First-principles data

Crystal  Symmetry  System  Functional  Remark  Surface energy γ [J m-2]
HfCuAu  P4/nmm, No. 129  (110) facet  DFT-r2SCAN  -  1.31
B₂SO₆  R32, No. 155  (022̄1) facet  r2SCAN+rVV10  -  0.16
ternary skutterudite Rh2Ge3Se3  R-3  (0001) surface  DFT-r2SCAN  -  0.91
SrRu₃O₆  C2/m, No. 12  (111̄) facet  DFT-r2SCAN  -  1.24
CrAl₂C₂  C2, No. 5  (311̄) facet  DFT-r2SCAN  -  1.58
PbMg7PdSn15O40  Pm  (010) surface  DFT-r2SCAN  may be polar  0.89
Na₄InO  F4̄3m, No. 216  (100) facet  DFT-r2SCAN  -  0.22
ScNiAl  Imma, No. 74  (121) facet, NSP calculation  DFT-r2SCAN  -  1.83